DFT results

The reaction Si-N + HCl → Si-Cl + H-N of one molecule with one Si-N bond in Si-rich hydrogenated amorphous silicon nitride (a-SiN:H, 13 at.% H, Si52N56H16 supercell) (at one 1.76 Å bond picked for a low product, with the attacked Si bonded to 1 H, 2 N and 1 Si, and the leaving N to 3 Si at angles of 119° and 125° to the bond, with the molecule beside it, before it reacts) was studied in r2SCAN+rVV10 (remark: the glass is a bond-switching model), where its QTAIM charge of the attacked Si center equals 2.27 e, its net atomic charge of the leaving N from Bader analysis equals -2.29 e, its Bader charge q of the Cl from the incoming molecule equals -0.39 e and its Bader charge on the transferred H atom equals 0.34 e.

Within PBEsol ΔSCF on r2SCAN+rVV10 geometries, an N atom (bonded to 2 C and Hf, and to Hf of the surface) of intact adsorbed Hf(NMe2)4 on HfO2(-111) (monoclinic, hydroxylated, 2.3 terminal OH + 2.3 bridging OH + 2.3 H2O per nm²) (θ = 0.76 nm⁻²) (remark: its lab check passed, but had no case like this; at best metastable, as a reacted form is lower; a bond of the surface opens) is found to have a BE(N 1s) relative to E_vac of the surface prior to adsorption (single-line experimental calibration) of 403.07 eV.

An O atom (bonded to 1 In and 2 Ga; to 2 In and 2 Ga without the defect; 2.70 Å from the defect) at interstitial H (charge -1; as H on metal; nearest metals In at 1.8 Å, In at 2.0 Å, Ga at 2.8 Å, Ga at 2.8 Å and In at 3.2 Å) in amorphous In-Ga oxide (In:Ga = 1:5) was studied in HSE06 on r2SCAN geometries (remark: such values missed their lab check; a learned potential made the glass; usually not the lowest form at this charge; includes a lasting rearrangement of the glass), where its electric quadrupole coupling constant C_Q of the O-17 nucleus equals 3.74 MHz.

Within r2SCAN meta-GGA, an ordered alloy with Cd on 1 of 16 Ru sites in Ru (space group P63/mmc) (P-6m2 Ru15Cd simulation cell, zero net charge) is found to have an average lattice parameter a referred to the host unit cell of 2.721 Å and a mean c lattice constant per host cell of 4.307 Å.

The etch step (*O)3Si(OH) + HF(g) + H2O(g) → (*O)2SiF(OH) + *OH + H2O(g) (HF breaking the Si-O back bond, with H2O as the proton's relay) on hydroxylated α-quartz SiO2(10-10) with 7.6 vicinal silanols nm⁻² (1.31 nm² supercell) was studied in r2SCAN+rVV10, where its length of the newly formed Si–F bond in the product equals 1.57 Å and its length of the newly formed O–H bond in the product equals 0.97 Å.

the aqueous cleavage of the Si-B bond of SiF3-BH3⁻ (a cluster model of boron-doped silicon) by HF (1 M etchant, 3 more waters treated explicitly, associative channel) was studied in r2SCAN-D4/SMD//B3LYP-D4 (remark: this method missed its lab check), where its complexation free energy at 25 °C (reactant complex minus separated reactants) equals 28.0 kJ/mol, its relative free energy ΔG of the adduct IM1 at 25 °C (separated reactants taken as zero) equals 72.5 kJ/mol, its relative Gibbs energy of TS2 (hydrogen transfer, 25 °C, separated reactants as zero) equals 108.9 kJ/mol, its ΔG(separated reactants → adduct Int2) at 25 °C equals -15.1 kJ/mol, its ΔG(TS3, Si–B cleavage) vs. separated reactants at 25 °C equals 13.9 kJ/mol and its G(product complex) − G(separated reactants) at 25 °C equals -59.2 kJ/mol.

Within r2SCAN meta-GGA, a Zn atom (bonded to 4 O; 3.41 Å from the defect) at an O vacancy (charge 0; the missing O was bonded to 1 In and 2 Zn; nearest metals Zn at 1.4 Å, Zn at 1.7 Å, In at 1.9 Å, Zn at 3.4 Å and Zn at 3.5 Å) in amorphous InZnO_x (In/Zn = 1/1) (remark: such values missed their lab check; a learned potential made the glass) is found to have a ⁶⁷Zn quadrupolar coupling constant C_Q of 24.7 MHz and an EFG tensor asymmetry of 0.62.

HF-mediated Ti–O bond scission in the TiO2 model cluster Ti(OH)3-OTi(OH)3 in water (3 additional explicit H₂O, etchant at 1 mol L⁻¹, path starting with binding of the new group at the metal center) was studied in LC-ωPBE-D3(BJ)/SMD//B3LYP-D4 (remark: this method missed its lab check; the metal has fewer neighbors than in many solids, so may react far more easily than its film; the metal may hold too few waters; ωB97M-V's barriers on metals are below measured ones; forms with a further bridge, which can be much lower, were left out), where its largest free energy barrier at 25 °C measured from the reactants or any preceding minimum equals 37.3 kJ/mol and its log10 of the pseudo-first-order Eyring rate constant per bond in s⁻¹ at 25 °C and 1 mol/L etchant equals 6.3.

Within r2SCAN-D4/SMD//B3LYP-D4, the aqueous cleavage of the Si-O bond of Si(C2H5)(CH3)2-OSiH3 (a cluster model of a silylated oxide or low-k film) by water (3 further explicit waters, in pure water, direct path with no adduct) (remark: this method missed its lab check; the change with temperature is unreliable) is found to have a log10 of the pseudo-first-order Eyring rate constant per bond in s⁻¹ at 80 °C in pure water of -7.9 and a log10 of the pseudo-first-order Eyring rate constant per bond in s⁻¹ at 160 °C in pure water of -5.4.

Within ωB97M-V//r2SCAN+rVV10, the reaction Al(hfac)2* + F* → Al vacancy + AlF(hfac)2(g) at a top Al atom (originally bonded to 6 F) on sixfold-coordinated site on the α-AlF3 (01-12) surface (surface unit cell of 1.92 nm²) (remark: not checked against measurements; a state may be metastable) is found to have an E_des(etch product) of 5.56 eV.

Within r2SCAN+rVV10, the reaction H* + H* → H2(g) (recombinative desorption) at two top atoms that face each other across a trough (Ge-H and Ge-H) on H-terminated Ge(110) (surface cell area 1.36 nm²) is found to have a zero-point energy correction to the activation energy of -0.08 eV and a ZPE contribution to the reaction energy, taken to the separated products of -0.14 eV.

The band of the antisymmetric deformation of CH3 bonded to two Rh (the lower in wavenumber of 2 such; one mode per cell) at the reacting site after the step OMe* → O* + CH3* (earlier: OMe is adsorbed alone) on bare Rh(111) (1.0 nm² cell) was studied in rev-vdW-DF2 (remark: such values missed their lab check in r2SCAN+rVV10; the product may have lower forms), where its wave number (harmonic) equals 1223 cm-1.

the gas-phase abstraction Hf(N(CH3)2)3Cp + CH3 → Hf(CH3NCH2)(N(CH3)2)2Cp + CH4 was studied in PBE0-D3(BJ)//ωB97X-D3(BJ) (remark: the same calculation in ωB97M-V missed its lab check on activation energies), where its enthalpic barrier at 298 K from infinitely separated reactants along the doublet reaction path equals 12.7 kJ/mol.

the surface reaction MoF5* + SiI3* → MoF4* + SiFI3* on an Mo/Si-terminated (110) slab of tetragonal MoSi2 was studied in harmonic transition-state theory on optB88-vdW//rev-vdW-DF2 (remark: the same calculation in rev-vdW-DF2 missed its lab check on barriers; only an estimate, as no saddle converged; further bonds break past the saddle), where its log10 of the forward rate constant in s⁻¹ at 200 °C, per site at unit coverages equals 5.0, its log10 of the forward rate constant in s⁻¹ at 300 °C, per site at unit coverages equals 6.5, its log10 of the forward rate constant in s⁻¹ at 400 °C, per site at unit coverages equals 7.5 and its log10 of the reverse rate coefficient in s⁻¹ per surface site at 300 °C, for unit coverages of the reacting species equals -1.8.

An O atom (bonded to 2 In and 1 Ga; 3.04 Å from the defect) at an O vacancy (charge 0; the missing O was bonded to 3 In and 1 Ga; nearest metals In at 1.6 Å, In at 2.0 Å, Ga at 2.4 Å, In at 2.4 Å and In at 3.7 Å) in amorphous InGaO_x (In/Ga = 1/1) was studied in r2SCAN meta-GGA (remark: not checked against measurements; a learned potential made the glass; with the core hole its sign may differ), where its initial-state contribution to the O 1s binding energy shift from the average over O atoms in the defect-free film equals 0.25 eV and its initial-state O 1s core-level binding energy shift relative to the same atom in the defect-free structure equals 0.10 eV.

solution-phase Si–Cl scission by H3PO4 (halogen-etched silicon model cluster Si(SiH3)3–Cl, water as solvent) (1 M etchant, 3 more waters treated explicitly, associative channel) was studied in ωB97M-V/SMD//B3LYP-D4 (remark: this method missed its lab check; the change with temperature is unreliable; rough, as its top isn't a saddle), where its largest free energy barrier at 80 °C measured from the reactants or any preceding minimum equals 64.5 kJ/mol, its log10 of the pseudo-first-order Eyring rate constant per bond in s⁻¹ at 80 °C and 1 mol/L etchant equals 3.3, its largest free energy barrier at 160 °C measured from the reactants or any preceding minimum equals 82.1 kJ/mol and its log10 of the pseudo-first-order Eyring rate constant per bond in s⁻¹ at 160 °C and 1 mol/L etchant equals 3.1.